Simulation summary

formula	space group	case	functional	result
Ba3MgCd3Au4	Cm	-	r²SCAN	ΔEf -0.62 eV per atom
TiPSe	Immm	(100) surface, 10.0 Å film	PBEsol	work function Φ 4.76 eV
Cs2PdHgCl6	I4/mmm	(100) facet, t_film = 14.8 Å	LDA	valence band maximum below the vacuum level 6.15 eV
Ta3VN4	P-6m2	-	SevenNet-0+D3(BJ) (machine-learned potential)	average volume per atom 10.4 Å3/atom
PbMnBr4	P2/m	two-dimensional (2D) nanosheet, 2-layer stack	r²SCAN+D3(BJ)	valence band maximum below the vacuum level 6.76 eV
Ti3Te	-	film with its surfaces parallel to the (111) planes, ca. 7 Å thick, outermost titanium exchanged for zirconium	PBEsol	average nearest-neighbour interatomic distance 2.876 Å; out-of-plane distance between the outermost atoms 5.493 Å; distance from a substituted site to the nearest host atom in the film 2.906 Å
SnSi3	Pmmn	-	HSE06	calculated bandgap energy 0.82 eV
MgFe4Rh5	P4/mmm	(110) facet, t_film = 6.3 Å	HSE06	net magnetic moment μ 1.85 μ_B/atom
Cs3RbPd2H4	Amm2	-	MACE-MPA-0 (machine-learned potential)	average volume per atom 26.8 Å3/atom
RhCo3Sb12	R-3	neutral Rh-on-Co antisite, 32-atom cell	r²SCAN	calculated energy of the lowest unoccupied state relative to the highest occupied state 0.182 eV
Pd5Zn	P-62m	neutral vacancy on the palladium sublattice (VPd) (next to 10 Pd and 2 Zn), 36-atom simulation cell	HSEsol	density of electronic states g(E) within roughly 0.4 eV on either side of the Fermi level 0.867 states/eV per atom
Rh2Si	Pnma	(100) facet, t_film = 10.7 Å	HSEsol	calculated bandgap energy 0.00 eV
GaGeSe	R-3m	sheet, 1 layer	rVV10	ΔEf -0.32 eV per atom
Sn6Se2S3	C2	-	r²SCAN	ΔEf -0.27 eV per atom
RuRh2Ga3	P-3m1	(10-10) facet, t_film = 7.3 Å	r²SCAN	average nearest-neighbour interatomic distance 2.510 Å; slab thickness between the outermost nuclei 6.044 Å; minimum nearest-neighbour distance 2.460 Å
AgIBr2	C2/m	-	r²SCAN	calculated direct gap Eg,dir 0.690 eV